First-principles data

Q: What does r²SCAN give for an O atom (bonded to 3 In and 1 Zn; 2.76 Å from the defect) at an O vacancy (charge 0; the missing O was bonded to 1 In and 3 Zn; nearest metals In at 1.5 Å, Zn at 2.0 Å, Zn at 2.1 Å, Zn at 2.2 Å and Ga at 3.9 Å) in InGaZnO4 (amorphous) (remark: not checked against measurements; a learned potential made the glass; with the core hole its sign may differ)?
A: The initial-state O 1s binding-energy shift (relative to its element's mean in the defect-free film) is 0.10 eV and the initial-state O 1s binding-energy shift (relative to the same atom without the defect) is 0.17 eV.